First-principles data

Within r2SCAN and HSE06, BaAlRuO6 (P312) (remark: signs depend on the cell's orientation) is found to have a piezoelectric stress coefficient (e14) of -0.13 C/m² and a piezoelectric stress coefficient (e22) of 0.22 C/m². Within r2SCAN meta-GGA, GaSrPO (P6₃mc, no. 186) (remark: signs depend on the cell's orientation) is found to have a piezoelectric stress coefficient (e15) of 0.48 C/m², a piezoelectric stress coefficient (e31) of 0.39 C/m² and a piezoelectric stress coefficient (e33) of -0.04 C/m². Within r2SCAN meta-GGA, LaInAs₂O₈ (I4̄, no. 82) (remark: signs depend on the cell's orientation) is found to have a piezoelectric stress coefficient (e14) of -0.17 C/m², a piezoelectric stress coefficient (e15) of 1.10 C/m², a piezoelectric stress coefficient (e31) of 1.10 C/m² and a piezoelectric stress coefficient (e36) of 0.03 C/m². Within r2SCAN+U and HSE06, Ti₂ScO₅ (Cc, no. 9) (remark: signs depend on the cell's orientation) is found to have a piezoelectric stress coefficient (e31) of -0.24 C/m², a piezoelectric stress coefficient (e32) of 0.09 C/m², a piezoelectric stress coefficient (e33) of 0.06 C/m² and a piezoelectric stress coefficient (e35) of -0.12 C/m². GaAg₂BS₄ (I4̄, no. 82) was studied in r2SCAN meta-GGA (remark: signs depend on the cell's orientation), where its piezoelectric stress coefficient (e14) equals 0.38 C/m², its piezoelectric stress coefficient (e15) equals -0.03 C/m², its piezoelectric stress coefficient (e31) equals -0.12 C/m² and its piezoelectric stress coefficient (e36) equals 0.02 C/m². Within r2SCAN+rVV10 and HSE06, Sr2MnAs2 (Cmc21) (remark: signs depend on the cell's orientation) is found to have a piezoelectric stress coefficient (e15) of -0.07 C/m², a piezoelectric stress coefficient (e24) of -0.38 C/m², a piezoelectric stress coefficient (e31) of 0.06 C/m², a piezoelectric stress coefficient (e32) of -0.44 C/m² and a piezoelectric stress coefficient (e33) of 0.54 C/m². K3Co2F7 (C2) was studied in r2SCAN+U and HSE06 (remark: signs depend on the cell's orientation), where its piezoelectric stress coefficient (e34) equals 0.02 C/m² and its piezoelectric stress coefficient (e36) equals -0.01 C/m². Within r2SCAN meta-GGA, NbNaKOF₅ (Pna2₁, no. 33) (remark: signs depend on the cell's orientation) is found to have a piezoelectric stress coefficient (e15) of 0.09 C/m², a piezoelectric stress coefficient (e24) of 0.05 C/m², a piezoelectric stress coefficient (e31) of 0.16 C/m², a piezoelectric stress coefficient (e32) of 0.03 C/m² and a piezoelectric stress coefficient (e33) of 0.08 C/m². Within r2SCAN+U and HSE06, VZr₉O₂₀ (P1, no. 1) (remark: signs depend on the cell's orientation) is found to have a piezoelectric stress coefficient (e21) of -0.13 C/m², a piezoelectric stress coefficient (e22) of 0.29 C/m², a piezoelectric stress coefficient (e23) of 0.09 C/m², a piezoelectric stress coefficient (e24) of 0.05 C/m², a piezoelectric stress coefficient (e25) of -0.12 C/m² and a piezoelectric stress coefficient (e26) of 0.01 C/m². Within r2SCAN meta-GGA, GaAlP2 (I-42d) (remark: signs depend on the cell's orientation) is found to have a piezoelectric stress coefficient (e14) of -0.07 C/m² and a piezoelectric stress coefficient (e36) of -0.07 C/m². Within r2SCAN+rVV10 and r2SCAN, Ga₂MgTe₄ (I4̄, no. 82) (remark: signs depend on the cell's orientation) is found to have a piezoelectric stress coefficient (e14) of 0.07 C/m², a piezoelectric stress coefficient (e15) of 0.02 C/m², a piezoelectric stress coefficient (e31) of 0.01 C/m² and a piezoelectric stress coefficient (e36) of 0.11 C/m². Al₅CuTe₈ (C2, no. 5) was studied in r2SCAN+rVV10 and r2SCAN (remark: signs depend on the cell's orientation), where its piezoelectric stress coefficient (e34) equals 0.04 C/m² and its piezoelectric stress coefficient (e36) equals 0.02 C/m². VTl₃Se₄ (I4̄3m, no. 217) was studied in r2SCAN+rVV10 and r2SCAN (remark: signs depend on the cell's orientation), where its piezoelectric stress coefficient (e14) equals -0.55 C/m². GeO₂N (Pm, no. 6) was studied in r2SCAN+rVV10 and r2SCAN (remark: signs depend on the cell's orientation), where its piezoelectric stress coefficient (e31) equals 0.02 C/m², its piezoelectric stress coefficient (e32) equals 0.03 C/m², its piezoelectric stress coefficient (e33) equals 0.00 C/m² and its piezoelectric stress coefficient (e35) equals 0.05 C/m². bilayer ruthenate Ca₃Ru₂O₇ was studied in PBEsol+U (remark: signs depend on the cell's orientation), where its piezoelectric stress coefficient (e14) equals 0.00 C/m², its piezoelectric stress coefficient (e16) equals -0.20 C/m², its piezoelectric stress coefficient (e21) equals 0.06 C/m², its piezoelectric stress coefficient (e22) equals -0.40 C/m², its piezoelectric stress coefficient (e23) equals 0.17 C/m² and its piezoelectric stress coefficient (e25) equals -0.08 C/m². sodium tetrahydroxyborate (P2₁2₁2₁, no. 19) was studied in r2SCAN meta-GGA (remark: signs depend on the cell's orientation), where its piezoelectric stress coefficient (e14) equals 0.23 C/m², its piezoelectric stress coefficient (e25) equals 0.54 C/m² and its piezoelectric stress coefficient (e36) equals 0.14 C/m². HfSc₂CaO₆ (R3, no. 146) was studied in r2SCAN meta-GGA (remark: signs depend on the cell's orientation), where its piezoelectric stress coefficient (e11) equals -0.27 C/m², its piezoelectric stress coefficient (e14) equals 0.05 C/m², its piezoelectric stress coefficient (e15) equals 0.17 C/m², its piezoelectric stress coefficient (e22) equals 0.05 C/m², its piezoelectric stress coefficient (e31) equals 0.16 C/m² and its piezoelectric stress coefficient (e33) equals 0.79 C/m². AgB4O6F (C2) was studied in r2SCAN meta-GGA (remark: signs depend on the cell's orientation), where its piezoelectric stress coefficient (e14) equals -0.01 C/m², its piezoelectric stress coefficient (e16) equals 0.05 C/m², its piezoelectric stress coefficient (e21) equals 0.14 C/m², its piezoelectric stress coefficient (e22) equals -0.17 C/m², its piezoelectric stress coefficient (e23) equals 0.04 C/m² and its piezoelectric stress coefficient (e25) equals 0.02 C/m². BaAlF5 (P212121) was studied in r2SCAN meta-GGA (remark: signs depend on the cell's orientation), where its piezoelectric stress coefficient (e14) equals -0.13 C/m², its piezoelectric stress coefficient (e25) equals 0.02 C/m² and its piezoelectric stress coefficient (e36) equals -0.15 C/m². Cd₂MgSe₂S (Cmc2₁, no. 36) was studied in r2SCAN+rVV10 and r2SCAN (remark: signs depend on the cell's orientation), where its piezoelectric stress coefficient (e15) equals -0.18 C/m², its piezoelectric stress coefficient (e24) equals -0.19 C/m², its piezoelectric stress coefficient (e31) equals -0.20 C/m², its piezoelectric stress coefficient (e32) equals -0.19 C/m² and its piezoelectric stress coefficient (e33) equals 0.41 C/m². Bi₇O₅F₁₁ (C2, no. 5) was studied in r2SCAN meta-GGA (remark: signs depend on the cell's orientation), where its piezoelectric stress coefficient (e34) equals 0.24 C/m² and its piezoelectric stress coefficient (e36) equals 0.31 C/m². Within r2SCAN+rVV10 and r2SCAN, Ag2MgSiSe4 (I-42m) (remark: signs depend on the cell's orientation) is found to have a piezoelectric stress coefficient (e14) of -0.21 C/m² and a piezoelectric stress coefficient (e36) of -0.28 C/m². Within r2SCAN and HSE06, Y₅Gd₃O₁₂ (P1, no. 1) (remark: signs depend on the cell's orientation) is found to have a piezoelectric stress coefficient (e21) of 0.01 C/m², a piezoelectric stress coefficient (e22) of 0.01 C/m², a piezoelectric stress coefficient (e23) of 0.00 C/m², a piezoelectric stress coefficient (e24) of 0.00 C/m², a piezoelectric stress coefficient (e25) of 0.00 C/m² and a piezoelectric stress coefficient (e26) of 0.01 C/m². BeAg₂SiTe₄ (I4̄, no. 82) was studied in r2SCAN+rVV10 and r2SCAN (remark: signs depend on the cell's orientation), where its piezoelectric stress coefficient (e14) equals 0.15 C/m², its piezoelectric stress coefficient (e15) equals 0.00 C/m², its piezoelectric stress coefficient (e31) equals -0.02 C/m² and its piezoelectric stress coefficient (e36) equals -0.07 C/m².